First-principles data

W(110) (clean surface), reaction Hf(NMe2)4 → Hf(NMe2)3* + NMe2* (Hf(NMe2)4 = tetrakis(dimethylamido)hafnium) at a full inhibitor layer of (3-aminopropyl)triethoxysilane (bound by APTES → SiC7H18NO2* + C2H5O*; 1.3 per nm²), supercell area of 1.48 nm² by rev-vdW-DF2//r²SCAN+rVV10 (remark: not checked against measurements; an unconfirmed saddle; the reference layer relaxed to a lower form) -> transition-state energy (relative to the separated reactants) 2.32 eV, shift of the transition-state energy by the inhibitor (inhibited less uninhibited surface, each at its best site) 5.32 eV
hydroxylated hexagonal La₂O₃(0001) (10.0 OH/nm²), reaction O-H* + Hf(NMe2)4 → O-Hf(NMe2)3* + HNMe2 (Hf(NMe2)4 = tetrakis(dimethylamido)hafnium) at a full inhibitor layer of butanethiol (bound by BuSH + OH* → C4H9S* + H2O; 5.8 per nm²), supercell area of 1.20 nm² by optB88-vdW//r²SCAN+rVV10 (remark: not checked against measurements; from a constrained structure, not a true saddle; the slab has a lower form; the surface has many forms, and lower ones may exist) -> transition-state energy (relative to the separated reactants) 10.93 eV, activation barrier (from the adsorbed state) 11.79 eV, shift of the transition-state energy by the inhibitor (inhibited less uninhibited surface, each at its best site) 12.53 eV
Cu(111) (clean surface), reaction [C6H6N]* + RuCpEt(CO)2 → Et* + [C6H6N]Ru(C5H5)(CO)2 (RuCpEt(CO)2 = dicarbonyl(cyclopentadienyl)(ethyl)ruthenium) at a full inhibitor layer of aniline (bound by aniline → C6H6N* + ½ H2; 5.4 per nm²), less one molecule per cell,, supercell area of 1.48 nm² by optB88-vdW//r²SCAN+rVV10 (remark: not checked against measurements; a lower path may exist; a surface atom is drawn up, over an unknown barrier; from a constrained structure, not a true saddle) -> transition-state energy (relative to the separated reactants) 3.11 eV, activation barrier (from the adsorbed state) 3.85 eV
a-HfO₂ (6.7 OH/nm²), reaction O-H* + MoCl5 → O-MoCl4* + HCl at a full inhibitor layer of bis(dimethylamino)dimethylsilane (bound by SiMe2(NMe2)2 + H* → SiC4H12N* + C2H7N; 1.7 per nm²), less one molecule per cell,, supercell area of 1.19 nm² by optB88-vdW//r²SCAN+rVV10 (remark: not checked against measurements; an unconfirmed saddle; one patch of a glass that a learned potential made) -> transition-state energy (relative to the separated reactants) -1.43 eV, shift of the transition-state energy by the inhibitor (inhibited less uninhibited surface, each at its best site) 0.46 eV
amorphous WO3 with 4.1 OH per nm² (a model of tungsten's native oxide), carrying the product of O-H* + Ru(EtCp)(NC4H4) → O-Ru(EtCp)* + pyrrole, reaction Ru(EtCp)* + H2 → RuH* + EtCpH, supercell area of 1.46 nm² by rev-vdW-DF2//r²SCAN+rVV10 (remark: not checked against measurements; a lower path may exist; one patch of a glass that a learned potential made; the reference surface relaxed to a lower form) -> transition-state energy (relative to the separated reactants) 0.95 eV
GaN(0001) with 3/4 ML OH and 1/4 ML H₂O on the top-layer Ga atoms, reaction O-H* + MoCl5 → O-MoCl4* + HCl, supercell area of 1.05 nm² by HSE06-D3(BJ)//r²SCAN+rVV10 (remark: r2SCAN+rVV10 missed its lab check on barriers; a higher saddle may lie on the way; other bonds change too; the polar slab has an unscreened field; the slab has a lower form) -> transition-state energy (relative to the separated reactants) -0.98 eV
bare Co(0001), reaction Hf(NMe2)4 → Hf(NMe2)3* + NMe2* (Hf(NMe2)4 = tetrakis(dimethylamido)hafnium) at a full inhibitor layer of butylphosphonic acid (bound by BuPO3H2 → PC4H10O3* + ½ H2; 5.4 per nm²), 1.47 nm² cell by rev-vdW-DF2//r²SCAN+rVV10 (remark: not checked against measurements; a surface atom is drawn up, over an unknown barrier; the top may be a constrained point on the way into the layer) -> transition-state energy (relative to the separated reactants) 4.69 eV
amorphous Si3N4 with 4.3 NH2 and 4.3 NH per nm², reaction N-H* + Hf(NMe2)4 → N-Hf(NMe2)3* + HNMe2 (Hf(NMe2)4 = tetrakis(dimethylamido)hafnium) at a full inhibitor layer of (3-aminopropyl)triethoxysilane (bound by APTES → SiC9H22NO3* + H*; 1.7 per nm²), less one molecule per cell,, 1.16 nm² cell by r²SCAN+rVV10 (remark: not checked against measurements; its edge-sharing tetrahedra may be unusually reactive; one patch of a glass that a learned potential made; the slab has a lower form) -> transition-state energy (relative to the separated reactants) -0.76 eV, activation barrier (from the adsorbed state) 0.32 eV, shift of the transition-state energy by the inhibitor (inhibited less uninhibited surface, each at its best site) 0.15 eV, reaction energy (from the separated reactants to the adsorbed products) -0.91 eV, reaction energy (from the separated reactants to the separated products) -1.10 eV
a-SiO₂ (4.1 OH/nm²), reaction O-[C3H9Si]* + Ta(NtBu)(NMe2)3 → O-Ta(NtBu)(NMe2)2* + [C3H9Si]NMe2 (Ta(NtBu)(NMe2)3 = (tert-butylimido)tris(dimethylamido)tantalum) at a full inhibitor layer of (dimethylamino)trimethylsilane (bound by SiMe3(NMe2) + H* → SiC3H9* + C2H7N; 2.8 per nm²), supercell area of 1.45 nm² by ωB97M-V//r²SCAN+rVV10 (remark: not checked against measurements; from a constrained structure, not a true saddle; one patch of a glass that a learned potential made; the slab has a lower form) -> transition-state energy (relative to the separated reactants) 1.74 eV, activation barrier (from the adsorbed state) 2.52 eV
Ru(0001) (clean surface), reaction HfCp(NMe2)3 → Hf(C5H5)(NMe2)2* + NMe2* (HfCp(NMe2)3 = (cyclopentadienyl)tris(dimethylamido)hafnium) at a full inhibitor layer of butyltrihydroxysilane (bound by Si(nBu)(OH)3 → SiC4H11O3* + ½ H2; 5.1 per nm²), supercell area of 1.57 nm² by r²SCAN+rVV10 (remark: not checked against measurements; a surface atom is drawn up, over an unknown barrier; from a constrained structure, not a true saddle) -> transition-state energy (relative to the separated reactants) 5.33 eV, activation barrier (from the adsorbed state) 6.04 eV, shift of the transition-state energy by the inhibitor (inhibited less uninhibited surface, each at its best site) 7.81 eV
hydroxylated (1̄11) surface of monoclinic ZrO₂, with 4.5 bridging OH groups per nm², reaction [C2H3O2]* + HfCl4 → Cl* + [C2H3O2]HfCl3* at a full inhibitor layer of acetic acid (bound by AcOH + OH* → C2H3O2* + H2O; 4.5 per nm²), less one molecule per cell,, supercell area of 1.33 nm² by r²SCAN+rVV10 (remark: not checked against measurements; a higher saddle may lie on the way; an unconfirmed saddle) -> transition-state energy (relative to the separated reactants) -2.06 eV, activation barrier (from the adsorbed state) 0.24 eV
Pt(111) (clean surface), reaction MoCl5 → MoCl4* + Cl* at a full inhibitor layer of butanethiol (bound by BuSH → C4H9S* + ½ H2; 5.4 per nm²), supercell area of 1.67 nm² by optB88-vdW//r²SCAN+rVV10 (remark: not checked against measurements; an unconfirmed saddle; includes a rearrangement of the surface; the inhibitors move aside, over an unknown barrier) -> transition-state energy (relative to the separated reactants) 1.35 eV, shift of the transition-state energy by the inhibitor (inhibited less uninhibited surface, each at its best site) 3.70 eV
bare NiSi(010), in the setting Pnma, whose b is the shortest axis, reaction [C4H9S]* + MoCl5 → Cl* + [C4H9S]MoCl4 at a full inhibitor layer of butanethiol (bound by BuSH → C4H9S* + H*; 4.4 per nm²), 1.13 nm² cell by r²SCAN+rVV10 (remark: not checked against measurements; from a constrained structure, not a true saddle; the products lie above the transition state; the slab has a lower form) -> transition-state energy (relative to the separated reactants) -0.34 eV
TiN(100) (clean surface), reaction [C8H17O3P]H* + MoCl5 → [C8H17O3P]MoCl4* + HCl at a full inhibitor layer of octylphosphonic acid (bound by OctPO3H2 → PC8H18O3* + ½ H2; 5.0 per nm²), less one molecule per cell,, supercell area of 1.78 nm² by rev-vdW-DF2//r²SCAN+rVV10 (remark: not checked against measurements; an unconfirmed saddle) -> transition-state energy (relative to the separated reactants) 0.54 eV
Si(100)-(2×1), with one NH2 and one H on each dimer, and every NH2 on the same side of the row, reaction [C4H9S]* + Ru(EtCp)2 → EtCp* + [C4H9S]Ru(EtCp) (Ru(EtCp)2 = bis(ethylcyclopentadienyl)ruthenium) at a full inhibitor layer of butanethiol (bound by BuSH + NH2* → C4H9S* + NH3; 3.4 per nm²), less one molecule per cell,, 1.18 nm² cell by rev-vdW-DF2//r²SCAN+rVV10 (remark: not checked against measurements; a higher saddle may lie on the way; from a constrained structure, not a true saddle) -> transition-state energy (relative to the separated reactants) 2.63 eV
amorphous Ta2O5 with 4.7 OH per nm², carrying the product of Ru(PhEt)(Et-chd) → RuC8H12* + C8H10* (and then C8H10 leaves to the gas), reaction Ru(Et-chd)* + H2 → Ru(H2)* + Et-chd (with the co-reactant's H-H bond parted), supercell area of 1.27 nm² by r²SCAN+rVV10 (remark: not checked against measurements; a barrierless path may exist; a higher saddle may lie on the way; a lower path may exist; one patch of a glass that a learned potential made; the precursor's own reaction is doubtful; the slab has a lower form) -> transition-state energy (relative to the separated reactants) 1.13 eV
Mo(110) (clean surface), reaction MoO2Cl2 → MoO2Cl* + Cl* at a full inhibitor layer of pinacolborane (bound by HBpin → BC6H12O2* + ½ H2; 2.6 per nm²), supercell area of 1.54 nm² by rev-vdW-DF2//r²SCAN+rVV10 (remark: not checked against measurements; the top may be a constrained point on the way into the layer) -> transition-state energy (relative to the separated reactants) 0.56 eV
Si₀.₅Ge₀.₅(100)-(2×1):H (1 H per dimer atom), reaction Ge-H* + MoOCl4 → Ge-MoOCl3* + HCl, supercell area of 1.22 nm² by rev-vdW-DF2//r²SCAN+rVV10 (remark: r2SCAN+rVV10 missed its lab check on barriers; one random arrangement of the alloy) -> transition-state energy (relative to the separated reactants) 0.03 eV
disordered RuO2 layer on Ru(0001), with 3.8 OH per nm² (a model of ruthenium's native oxide), reaction O-H* + HfCp(OMe)3 → O-Hf(OMe)3* + CpH (HfCp(OMe)3 = (cyclopentadienyl)trimethoxohafnium), 1.57 nm² cell by RPBE//r²SCAN+rVV10 (remark: r2SCAN+rVV10 missed its lab check on barriers; its electronic state is in doubt; one patch of a glass that a learned potential made) -> transition-state energy (relative to the separated reactants) 1.71 eV
hydroxylated (0001) surface of wurtzite ZnO with 5.6 bridging OH groups per nm², reaction HfCl4 → HfCl3* + Cl* at a full inhibitor layer of aniline (bound by aniline + OH* → C6H6N* + H2O; 4.9 per nm²), less one molecule per cell,, supercell area of 1.44 nm² by optB88-vdW//r²SCAN+rVV10 (remark: not checked against measurements; from a constrained structure, not a true saddle; the polar slab has an unscreened field; the top may be a constrained point on the way into the layer) -> transition-state energy (relative to the separated reactants) 0.40 eV
bare CoSi2(111), ending in a Si-Co-Si trilayer, reaction MoO2Cl2 → MoO2Cl* + Cl* at a full inhibitor layer of (dimethylamino)trimethylsilane (bound by SiMe3(NMe2) → SiC5H14N* + H*; 2.7 per nm²), less one molecule per cell,, 1.10 nm² cell by rev-vdW-DF2//r²SCAN+rVV10 (remark: not checked against measurements; from a constrained structure, not a true saddle) -> transition-state energy (relative to the separated reactants) -2.31 eV, shift of the transition-state energy by the inhibitor (inhibited less uninhibited surface, each at its best site) 0.24 eV
bare cubic TaN(100), distorted, reaction Hf(NMe2)4 → C8H23HfN4* + H* (by C-H scission, on the surface's metal atoms; Hf(NMe2)4 = tetrakis(dimethylamido)hafnium) at a full inhibitor layer of 3-hexyne (bound by hexyne → C6H9* + ½ H2; 3.2 per nm²), 1.54 nm² cell by r²SCAN+rVV10 (remark: not checked against measurements; the ideal slab's distortion is peculiar to this cell) -> transition-state energy (relative to the separated reactants) 0.89 eV, shift of the transition-state energy by the inhibitor (inhibited less uninhibited surface, each at its best site) 4.31 eV
a-Al₂O₃ (7.2 OH/nm²), reaction O-H* + GaCl3 → O-GaCl2* + HCl at a full inhibitor layer of aniline (bound by aniline + OH* → C6H6N* + H2O; 4.5 per nm²), supercell area of 1.11 nm² by ωB97M-V//r²SCAN+rVV10 (remark: not checked against measurements; one patch of a glass that a learned potential made; the slab has a lower form; the top may be a constrained point on the way into the layer) -> transition-state energy (relative to the separated reactants) 0.63 eV, shift of the transition-state energy by the inhibitor (inhibited less uninhibited surface, each at its best site) 1.54 eV
NiAl(110) (clean surface), reaction Hf(NMe2)4 → C8H23HfN4* + H* (by C-H scission; Hf(NMe2)4 = tetrakis(dimethylamido)hafnium) at a full inhibitor layer of butanethiol (bound by BuSH → C4H9S* + ½ H2; 6.5 per nm²), supercell area of 0.92 nm² by rev-vdW-DF2//r²SCAN+rVV10 (remark: not checked against measurements; a surface atom is drawn up, over an unknown barrier; from a constrained structure, not a true saddle; the inhibitors move aside, over an unknown barrier) -> transition-state energy (relative to the separated reactants) 6.36 eV, shift of the transition-state energy by the inhibitor (inhibited less uninhibited surface, each at its best site) 7.48 eV